First-principles data

* BaMg2MnH8 (P-3m1): r2SCAN meta-GGA volume per atom 10.6 Å^3/atom